Computed values

When K2NaIrH6 (space group #225) ((110) plane strained biaxially by +0.8%) is calculated with r²SCAN (remark: without LO-TO splitting), the ω_max(Γ) is 2030 1/cm.
We ran PET-OMat-S (machine-learned potential) on Fe2CoPtNi2 (space group P4mm) (-1.6% biaxial strain in the (110) plane) (remark: without LO-TO splitting) and found that its ω_max(Γ) is 275 1/cm.
We ran GGA-PBEsol on CaMgAu2Al (space group I-4m2) (remark: without LO-TO splitting) and found that its ω_max(Γ) is 305 1/cm.
We ran SevenNet-l3i5 (machine-learned potential) on Nb2MoCo (space group #123) (+1.2% strain applied along the [001] axis) (remark: without LO-TO splitting) and found that its ω_max(Γ) is 215 1/cm.